HSE06 run on 4H-SiC (P63mc, hexagonal), Si-Ti pair (Si_C–Ti_Si), 4H polytype, charge +3, spin 1/2, on the quasi-cubic site of C and the quasi-cubic site of Si, about Cs symmetry, nucleus: Si with 3 C at 1.87 to 1.91 Å, 2.65 Å from the atom with the most spin, mean of 2 alike (remark: the ground state is unsure; the isotropic part lacks core polarization) finished: principal ²⁹Si hyperfine value (smallest in size) = -24.2 MHz, principal ²⁹Si hyperfine value (middle in size) = -26.2 MHz, principal ²⁹Si hyperfine value (largest in size) = -65.6 MHz
HSE06 run on α-quartz SiO2 (P3221, trigonal), Tc substitutional on Si, charge +1, spin 1, about C2 symmetry, nucleus: Si with 4 O at 1.59 to 1.66 Å, 3.23 Å from the atom with the most spin, mean of 2 alike (remark: the isotropic part lacks core polarization) finished: principal ²⁹Si hyperfine value (smallest in size) = -5.03 MHz, principal ²⁹Si hyperfine value (middle in size) = -5.39 MHz, principal ²⁹Si hyperfine value (largest in size) = -8.14 MHz